{"formula": "Si DB backed by three O atoms near the Si0.75Ge0.25(001)/SiO2 interface, Si0.75Ge0.25 strained to Si", "case": "3.6 Å into the amorphous SiO2 from interface 2, total charge 0, reaction: Si-H + NH3 → Si-NH2 + H2", "xc": "r2SCAN+rVV10 + transition-state theory with a kT/h prefactor", "remark": "one path at one site in one model; the reactants have a lower arrangement; not checked against measurements", "log₁₀ of the forward reaction rate (s⁻¹) including zero-point energy at 125 °C": -2.3, "log₁₀ of the forward reaction rate (s⁻¹) including zero-point energy at 400 °C": 4.1}
{"formula": "Ga2O3", "sg": "R-3c, no. 167", "case": "corundum phase, relaxed shear deformation on the (0001) plane in the [-1100] direction", "xc": "r²SCAN", "remark": "past the first instability in r2SCAN", "ρv² of the slowest elastic wave under 17.5% shear strain [GPa]": -416.8, "ρv² of the slowest elastic wave under 21% shear strain [GPa]": -10.5}
{"formula": "hydroxylated monoclinic ZrO2 (-111) facet with 4.5 μ-OH groups per nm²", "case": "F atom (bonded to B) of intact adsorbed BF3, surface coverage 0.75 nm⁻²", "xc": "PBEsol ΔSCF on r2SCAN+rVV10 geometries", "remark": "its lab check passed, but had no case like this; a bond of the surface opens", "EB(F 1s) (adsorbate-free surface E_vac = 0, calibrated to one experimental line) [eV]": 691.27}
{"formula": "reaction chd* → cyclo[CH2CHCHCHCHCH]* + H* on Rh(111) precovered with 11.9 H per nm²", "case": "1.01 nm² cell, chd: 1,3-cyclohexadiene", "xc": "harmonic transition-state theory on RPBE//rev-vdW-DF2", "remark": "any barrier to entering the layer is left out; may be too fast, as any rise to the separated fragments isn't counted", "log10 γ (reaction probability per gas-phase collision with the surface, no blocking by the layer, 300 °C)": -9.1}
{"formula": "gaseous C2H6", "case": "name: ethane", "xc": "G0W0@ωB97X-D3(BJ)//ωB97X-D3(BJ)", "remark": "not checked against measurements", "binding energy of occupied level 4 counted down from the HOMO, degenerate levels counted once [eV]": 20.8, "binding energy of occupied level 5 counted down from the HOMO, degenerate levels counted once [eV]": 24.5}
{"formula": "bixbyite O3Y2", "case": "point defect Si_Y, charge +2, spin 1/2, on the Y site with 6 O at a mean 2.28 Å, about C1 symmetry, nucleus: Y with 6 O at 2.19 to 2.43 Å, 2.31 Å from the atom with the most spin", "xc": "HSE06", "Voronoi spin population of the atom [electrons]": -0.006, "s-projected spin magnetization within the atom's PAW sphere [electrons]": -0.001, "PAW-sphere p spin population of the atom [electrons]": -0.004, "integrated d spin density inside the atomic PAW sphere [electrons]": -0.007, "f-orbital spin population in the atom's PAW sphere [electrons]": 0.001}
{"formula": "3C-CSi", "sg": "F-43m, no. 216", "case": "point defect Ni_i, charge state +1, 1 unpaired electron, free-carrier scattering neglected, defect concentration 1 × 10²⁰ cm⁻³", "xc": "HSE06 (partly with r2SCAN force constants) + T-matrix and Boltzmann transport", "remark": "the same calculation in r2SCAN missed its lab check on dopants that give free carriers; the defect's scattering is probably a little low; leaves out scattering by the defect's spin or reorientation; may not be converged in the phonon mesh", "phononic thermal conductivity kph at 200 K [W/(m·K)]": 284, "phononic thermal conductivity kph at 400 K [W/(m·K)]": 174, "phononic thermal conductivity kph at 600 K [W/(m·K)]": 127}
{"formula": "amorphous Ga-Zn oxide (Ga:Zn = 2:1)", "case": "Ga atom (bonded to 4 O; 2.35 Å from the defect) at interstitial H (charge +1; as a hydroxyl; nearest metals Ga at 2.3 Å, Ga at 2.5 Å, Ga at 2.5 Å, Ga at 2.7 Å and Zn at 2.8 Å)", "xc": "HSE06 on r2SCAN geometries", "remark": "such values missed their lab check; a learned potential made the glass; includes a lasting rearrangement of the glass", "gallium-71 quadrupolar coupling C_Q [MHz]": -16.5}
{"formula": "amorphous InGaO_x (In/Ga = 1/5)", "case": "O atom (bonded to 3 Ga; 3.06 Å from the defect) (the higher in coupling of 2 such) at an O vacancy (charge 0; the missing O was bonded to 1 In and 2 Ga; nearest metals In at 1.8 Å, Ga at 1.8 Å, Ga at 3.0 Å, Ga at 3.1 Å and Ga at 3.5 Å)", "xc": "r²SCAN", "remark": "such values missed their lab check; a learned potential made the glass", "¹⁷O quadrupolar coupling constant C_Q [MHz]": 5.16, "quadrupole asymmetry parameter η": 0.29}
{"formula": "intermediate minimum on the reaction profile for Sc–N scission by the F⁻ anion in the water-solvated ScN model cluster ScF2(H2O)-NHSc(OH)2(H2O)", "case": "3 further explicit waters, etchant at 1 mol/L, a path on which the metal first binds the new group; at this point: with the bond whole and a new group other than water on the metal", "xc": "B3LYP-D4/C-PCM", "d(Sc–N) for the bond to the leaving group [Å]": 2.261}
{"formula": "aqueous cleavage of the Sn-O bond of Sn(CH3)2(OH)-OSn(OH)2CH3 (a cluster model of a tin-oxo resist) by OH⁻", "case": "hydrolysis reaction, 3 additional explicit waters, etchant concentration 1 mol/L", "xc": "ωB97M-V/SMD//B3LYP-D4", "remark": "this method missed its lab check; rough, as its top isn't a saddle; the metal has fewer neighbors than in many solids, so may react far more easily than its film; the metal may hold too few waters; ωB97M-V's barriers on metals are below measured ones; forms with a further bridge, which can be much lower, were left out", "gas-phase electronic term ΔE‡_gas of the Gibbs energy of activation at 25 °C [kJ/mol]": 14.9, "implicit-solvent correction to the activation free energy at 25 °C [kJ/mol]": 10.3, "ZPE contribution to ΔG‡ at 25 °C [kJ/mol]": -5.6, "finite-temperature enthalpy correction to the Gibbs free energy barrier (without ZPVE) at 25 °C [kJ/mol]": 0.6, "contribution of the entropy of activation to ΔG‡ at 25 °C (−TΔS‡) [kJ/mol]": -4.2}
{"formula": "interstitial F near the Si(001)/Si4O5N2 interface", "case": "0.6 Å from interface 2 on the amorphous Si4O5N2 side, Fermi level at the Si VBM, F2 molecules as reference, 1 Si neighbours (q = +1), 1 Si neighbours (q = -1)", "xc": "HISS", "remark": "one site in one model; includes a wider rearrangement of the stack; the defect moves or rebonds away from this site; not checked against measurements", "E_f (q = -1) [eV]": -2.21}
{"formula": "Nb monomer on Zr(0001)", "xc": "PBEsol", "remark": "the same calculation in r2SCAN+rVV10 missed its lab check on metal adatoms", "Ead, free-atom reference (negative for exothermic adsorption) [eV]": -5.671}
{"formula": "the reaction Rh(cyclo[CCHCHCHCH])(CO)2* → Rh(CO)2* + cyclo[CCHCHCHCH]* on Si-terminated MnP-type RhSi(011) (axes b < a < c)", "xc": "harmonic transition-state theory on RPBE//rev-vdW-DF2", "remark": "an adsorbate's ring lies on the surface, and has nearly left its metal", "log10 k_fwd (s⁻¹) at 200 °C": 6.3, "log10 k_fwd (s⁻¹) at 300 °C": 7.5, "log10 k_fwd (s⁻¹) at 400 °C": 8.3}
{"formula": "additional He atom in a-MoN", "case": "averaged over cells, tunneling neglected", "xc": "r2SCAN + harmonic transition-state theory", "remark": "not checked against measurements; an unconverged hop may be higher; the chain of hops may not join up in DFT; a lower path may have been missed; for H in metallic glasses such barriers are mostly above the measured ones; a learned potential made the glass; may be off by several orders of magnitude", "log10 of the diffusion coefficient in m²/s at 25 °C": -57.4, "log10 of the diffusion coefficient in m²/s at 100 °C": -47.2, "log10 of the diffusion coefficient in m²/s at 400 °C": -29.1}
{"formula": "clean Cu(100)", "case": "ordered monolayer of the thiol C11H22S (R-SH → RS* + ½ H2, R = undec-10-enyl), surface density 5.26 molecules per nm², 2 in each cell", "xc": "BEEF-vdW on rev-vdW-DF2 geometries", "remark": "not checked against measurements", "Φ_bare [eV]": 4.74}
{"formula": "bixbyite In2O3", "case": "point defect Mo_In, charge +1, spin 1, on the In site with 6 O at a mean 2.19 Å, about C2 symmetry, nucleus: In with 6 O at 2.11 to 2.24 Å, 3.85 Å from the atom with the most spin, mean of 2 alike", "xc": "PBEsol on HSE06 geometries", "remark": "rough, as it's sensitive to the k-mesh; the isotropic part lacks core polarization", "Fermi contact hyperfine parameter a of ¹¹⁵In [MHz]": 20.1, "anisotropic ¹¹⁵In hyperfine interaction constant b (A∥ = a + 2b) [MHz]": 0.30}
{"formula": "amorphous In-Zn oxide (In:Zn = 1:2)", "case": "O atom (bonded to 1 In and 3 Zn; 3.35 Å from the defect) at an O vacancy (charge 0; the missing O was bonded to 2 In and 2 Zn; nearest metals In at 1.8 Å, Zn at 1.8 Å, Zn at 2.5 Å, In at 2.7 Å and Zn at 3.1 Å)", "xc": "r²SCAN", "remark": "such values missed their lab check; a learned potential made the glass; the sign means little, as η is near 1", "¹⁷O quadrupolar coupling constant C_Q [MHz]": -1.99, "quadrupole asymmetry parameter η": 0.96}
{"formula": "H2O on Ru(10-15) precovered with C7H11 (2,4-dimethylpentadienyl) at 1.2 per nm²", "case": "1.69 nm² cell, dmpd: 2,4-dimethylpentadienyl", "xc": "rev-vdW-DF2", "closest O(ads)–Ru(surf) contact [Å]": 2.27, "d_O–H of the adsorbed species [Å]": 0.99}
{"formula": "HfO4Zr", "sg": "P-1, no. 2", "case": "point defect Re_Zr, atomically ordered alloy", "xc": "DD-RSH-CAM", "remark": "a further charge may be stable", "highest stable charge state [e]": 3, "lowest charge state that is stable [e]": -5}
{"formula": "beta-Ga2O3 (C2/m) containing 1.6×10²¹ vanadium atoms per cubic centimeter in place of 4.17% of its gallium atoms", "case": "periodically repeated neutral dopants, site with 6 O neighbors and point symmetry m, r2SCAN lattice constants of the pristine host, no SOC", "xc": "HSE06 on r2SCAN geometries", "remark": "not checked against measurements", "mean energy of the second-lowest minority-spin V d level in the conduction band relative to the VBM [eV]": 7.15, "energy of the bottom of the second-lowest minority-spin vanadium d level in the conduction band above the valence-band maximum [eV]": 6.96, "E_max of the second-lowest minority-spin V d level in the CB, referenced to the valence band maximum [eV]": 7.37, "electron occupancy of the next-to-lowest minority-spin V d level lying in the conduction band [%]": 0.0, "V site share of the second-lowest spin-minority V d resonance in the conduction band [%]": 69}
{"formula": "B1 MgO", "case": "point defect Na_Mg, total magnetic moment 1 μB for q = 0 and 0 μB for q = -1", "xc": "DD-r2SCAN", "remark": "such values missed their lab check", "effective phonon energy ħΩ in charge state 0, along the 0/-1 configuration coordinate [meV]": 57, "Franck–Condon shift dFC in charge state -1, from the geometry of charge state 0 [eV]": 1.49, "Huang–Rhys factor on the q = -1 potential energy surface, starting from the q = 0 structure": 22, "effective phonon energy ħΩ in charge state -1, along the 0/-1 configuration coordinate [meV]": 64, "free-to-bound emission linewidth at 0 K (electron capture in charge state 0) [eV]": 0.76}
{"formula": "monoclinic ZrO2, space group P21/c, with La on 12.5% and Mo on 6.25% of cation sites", "case": "0 GPa, Zr26La4Mo2O64 quasirandom supercell, single configuration", "xc": "r²SCAN", "remark": "not checked against measurements; the monoclinic phase is strongly distorted", "⟨ε∞⟩": 4.93}
{"formula": "Sr4Hf3O10 in the Ruddlesden-Popper structure", "case": "single-domain (001) film, +2% epitaxial strain, P21/c phase, parent Ruddlesden-Popper axes a ≤ b, T = 0 K, fixed strain", "xc": "LDA", "remark": "not checked against measurements; the Ruddlesden-Popper cell can't hold tilts that may lower it", "orientationally averaged static dielectric constant": 30.4, "static dielectric constant εs normal to the film plane": 17.8, "static κ along the a axis": 36.8, "total (electronic + ionic) dielectric constant along b": 36.8, "static dielectric constant along c": 17.8}
{"formula": "GeO2 in non-crystalline form", "case": "reaction Ge-O + HBr → Ge-Br + H-O of one molecule with one Ge-O bond, one site chosen for a low-lying TS, d(Ge–O) = 1.75 Å, ∠Ge–O–Ge = 127°, 4 O on the attacked Ge, 2 Ge on the leaving O", "xc": "PBE0-D3(BJ) on r2SCAN+rVV10 geometries", "remark": "a learned potential made the glass; the highest of 2 saddles", "computed E_LUMO − E_HOMO at Γ for the TS cell [eV]": 3.88}
{"formula": "H interstitial in amorphous In-Mg-O (In:Mg = 5:1)", "case": "site average", "xc": "DD-PBE0 + transition-state theory with r2SCAN prefactors", "remark": "a learned potential made the glass; not checked against measurements; leaves out hops that are too fast for the theory, which lowers the mean", "base-10 logarithm of the transition-state-theory rate (per second) of the lowest-barrier proton migration step to another O, q = +1, 400 °C": 8.8}
{"formula": "amorphous SiO2 with 4.1 OH per nm²", "case": "reaction O-H* + O-V(NMe2)3* → (O)2V(NMe2)2* + HNMe2 (later ligand exchange; following O-H* + V(NMe2)4 → O-V(NMe2)3* + HNMe2; the grafted V is bonded to one O of the surface), 1.45 nm² cell", "xc": "r2SCAN+rVV10", "remark": "one patch of a glass that a learned potential made", "Bader charge of the reacting O atom at the transition state [e]": -1.53, "Bader charge of the reacting H atom at the transition state [e]": 0.58, "Bader charge of the reacting V atom at the transition state [e]": 1.94, "Bader charge of the reacting N atom at the transition state [e]": -1.19}
{"formula": "w-AlN", "case": "(Zn_Al + Ca_Al) complex, -1 charge state, S = 1/2, symmetry close to Cs", "xc": "DD-PBE0 on HSE06 geometries", "total spin population on the Al atoms [electrons]": 0.00, "total spin population on the Ca atoms [electrons]": 0.04, "total spin population on the N atoms [electrons]": 0.94, "total spin population on the Zn atoms [electrons]": 0.01}
{"formula": "monoclinic HfO2", "case": "point defect Te_O, charge +1, spin 1/2, on the O site with 3 Hf at a mean 2.08 Å, about C1 symmetry, nucleus: O with 3 Hf at 2.04 to 2.29 Å, 2.63 Å from the atom with the most spin", "xc": "DD-PBE0 on HSE06 geometries", "remark": "this charge is never the stable one", "¹⁷O isotropic hyperfine coupling constant [MHz]": -23.2, "¹⁷O anisotropic hfi parameter (A∥ − a)/2 [MHz]": -16.6, "¹⁷O quadrupole coupling constant [MHz]": -0.61, "Voronoi spin population of the atom [electrons]": 0.103}
{"formula": "elementary step Si3H8* → SiH3SiHSiH3* + H* on the Si-terminated (111) surface of NiSi2 at a preadsorbed Si coverage of 15.6 nm⁻²", "case": "supercell area of 1.15 nm²", "xc": "RPBE//rev-vdW-DF2", "transition-state energy relative to the gas-phase reactant [eV]": 1.07}
{"formula": "reaction of IrF5I with HI to form IrF4I2 and HF in the gas phase", "xc": "transition-state theory with Eckart tunneling on PBE0-D3(BJ)//ωB97X-D3(BJ)", "remark": "the same calculation in ωB97M-V missed its lab check on rates; overstated, as the saddle lies below the reactants; another path may be far faster; strong spin-orbit coupling is left out", "log10 of the bimolecular rate constant in cm³/(molecule·s) at 100 °C (high-pressure limit)": -14.3, "log10 of the bimolecular rate constant in cm³/(molecule·s) at 200 °C (high-pressure limit)": -14.0, "log10 of the bimolecular rate constant in cm³/(molecule·s) at 300 °C (high-pressure limit)": -13.7, "log10 of the bimolecular rate constant in cm³/(molecule·s) at 400 °C (high-pressure limit)": -13.6}
{"formula": "Ca5Zr4O13 in the Ruddlesden-Popper structure", "case": "stress-free, space group Cmc21", "xc": "PBEsol", "remark": "not checked against measurements", "lowest optical phonon frequency ω(Γ) for the 44-atom cell with no LO-TO correction [1/cm]": 68, "highest optical phonon frequency at q = 0 (44-atom cell, no non-analytical correction) [1/cm]": 752}